Within vdW-DF2, a (100) slab of VAlO3 (P21/m) (film thickness 14.7 Å) (remark: not the ground state; doubtful: it includes the strain energy of another functional's geometry) is found to have a surface energy of 1.49 J/m2.
A (100) slab of Nb3WMo2 (Cmmm) (film thickness 6.8 Å) was studied in MACE-MPA-0 (machine-learned potential) (remark: doubtful: the cells may differ in a second way, such as a distortion that only some of them made, so their differences needn't come from the stated change), where its surface energy equals 2.61 J/m2.
Within PBEsol, a (10-11) slab of Ti2Pd2Sn (R-3m) (film thickness 3.7 Å) is found to have a surface energy of 1.83 J/m2.
Within HSEsol, a (110) slab of Sc2Au3Ag (P4mm) (film thickness 5.0 Å) (remark: doubtful: it includes the strain energy of another functional's geometry) is found to have a surface energy of 1.29 J/m2.
The (110) surface of Y4ScCu5 (P4/mmm) (4.8 Å film) was studied in HSE06 (remark: doubtful: it includes the strain energy of another functional's geometry), where its surface energy equals 1.13 J/m2.
Within PET-MAD-S 1.6 (machine-learned potential), a (110) slab of RuPdGa2 (P4/mmm) (film thickness 6.5 Å) is found to have a surface energy of 1.55 J/m2.
A (111) slab of δ-TiH2 (Fm-3m) (film thickness 10.1 Å) was studied in r2SCAN, where its surface energy equals 1.34 J/m2.
Within LDA, a (110) slab of ordered Cd0.5Zn0.5S (Pmc21) (film thickness 6.8 Å) (remark: doubtful: it includes the strain energy of another functional's geometry) is found to have a surface energy of 0.54 J/m2.
Within PET-OMat-S (machine-learned potential), a (100) slab of TiCo2Al (Imm2) (film thickness 4.6 Å) is found to have a surface energy of 2.38 J/m2.
Within PBEsol, a (001) slab of Pd5Se2 (C2/c) (film thickness 13.6 Å) is found to have a surface energy of 0.98 J/m2.
A (010) slab of Sr3PdP4 (Immm) (film thickness 13.6 Å) was studied in HSE06 (remark: doubtful: it includes the strain energy of another functional's geometry), where its surface energy equals 0.93 J/m2.
A (110) slab of ordered Mg0.2Zn0.8Sc (P4/mmm) (film thickness 9.3 Å) was studied in HSE06 (remark: doubtful: it includes the strain energy of another functional's geometry), where its surface energy equals 1.40 J/m2.
Within r2SCAN+rVV10, the (100) surface of AuCu2Zn (I-4m2) (7.5 Å film) is found to have a surface energy of 1.69 J/m2.
The (110) surface of Nb2CrRuN2 (P4mm) (4.3 Å film) was studied in HSE06 (remark: doubtful: it includes the strain energy of another functional's geometry), where its surface energy equals 2.08 J/m2.
Within HSE06, a (010) slab of Cd2HgS3 (Cmc21) (film thickness 3.6 Å) is found to have a surface energy of 0.22 J/m2.
A (100) slab of HfZrSn (P4/nmm) (film thickness 4.1 Å) was studied in PET-MAD-S 1.6 (machine-learned potential), where its surface energy equals 1.75 J/m2.
A (311) slab of Pd2Si (Fm-3m) (film thickness 11.9 Å) was studied in PBEsol, where its surface energy equals 1.71 J/m2.
Within HSE06, a (100) slab of MoMn2B4 (Immm) (film thickness 4.5 Å) (remark: doubtful: it includes the strain energy of another functional's geometry) is found to have a surface energy of 2.91 J/m2.
A (11-20) slab of KClF2 (R-3m) (film thickness 8.6 Å) was studied in PET-MAD-S 1.6+D3(BJ) (machine-learned potential), where its surface energy equals 0.23 J/m2.
A (100) slab of RuIr5 (Cmmm) (film thickness 7.6 Å) was studied in MACE-MPA-0 (machine-learned potential), where its surface energy equals 2.88 J/m2.
A (010) slab of CaMg2S3 (Immm) (film thickness 8.1 Å) was studied in HISS (remark: doubtful: it includes the strain energy of another functional's geometry), where its surface energy equals 0.43 J/m2.
A (110) slab of Mo2IrCo (P4/mmm) (film thickness 7.6 Å) was studied in PBEsol, where its surface energy equals 3.33 J/m2.
Within HSE06, a (001) slab of LaGa3 (C2/m) (film thickness 20.8 Å) (remark: doubtful: it includes the strain energy of another functional's geometry) is found to have a surface energy of 1.00 J/m2.
The (110) surface of Ti4Fe5Ga (P4/mmm) (8.2 Å film) was studied in r2SCAN+rVV10 (remark: doubtful: it includes the strain energy of another functional's geometry), where its surface energy equals 2.31 J/m2.
Within SG4, a (110) slab of GaO (Imm2) (film thickness 11.5 Å) (remark: doubtful: it includes the strain energy of another functional's geometry) is found to have a surface energy of 1.90 J/m2.
Within LDA, a (10-10) slab of hexagonal CoS (film thickness 14.3 Å) (remark: doubtful: it includes the strain energy of another functional's geometry) is found to have a surface energy of 0.81 J/m2.
A (100) slab of CdHg2S3 (I-4m2) (film thickness 4.1 Å) was studied in optB88-vdW (remark: doubtful: it includes the strain energy of another functional's geometry), where its surface energy equals 0.38 J/m2.
A (100) slab of SrAgTeF (P4/nmm) (film thickness 10.7 Å) was studied in LDA (remark: doubtful: it includes the strain energy of another functional's geometry), where its surface energy equals 0.74 J/m2.
Within r2SCAN, a (110) slab of Ti4NbRu5 (P4/mmm) (film thickness 6.5 Å) is found to have a surface energy of 2.68 J/m2.
Within PBEsol, a (10-10) slab of Y3IrAu2In3 (P-62m) (film thickness 13.2 Å) is found to have a surface energy of 1.40 J/m2.
The (100) surface of SrRuPF (P4/nmm) (6.0 Å film) was studied in PBEsol, where its surface energy equals 1.39 J/m2.
A (11-20) slab of ordered Sr0.5Ca0.5Si2 (P-3m1) (film thickness 7.8 Å) was studied in PET-OMat-S (machine-learned potential), where its surface energy equals 0.70 J/m2.